DFT results

## O vacancy with added N near the amorphous Al2O3/amorphous InGaZn4O7 interface, 2.2 Å from interface 1 on the amorphous InGaZn4O7 side
HISS results
remark: one site in one model; the defect moves or rebonds away from this site; includes a wider rearrangement of the stack; the same calculation in HSE06 missed its lab check
ε(+5/+4) − E_VBM, a-InGaZn4O7: 1.46 eV
ε(+4/0) − E_VBM, a-InGaZn4O7: 1.89 eV

## V_O near the a-HfO2/a-InGaZn4O7 interface, 2.7 Å from interface 1 on the amorphous InGaZn4O7 side
HSE06 hybrid DFT results
remark: one site in one model; one charge is only metastable; includes a wider rearrangement of the stack; an unsure charge correction; a lower structure may be missing; this method missed its lab check
ε(+2/+1) − E_VBM, a-InGaZn4O7: 4.50 eV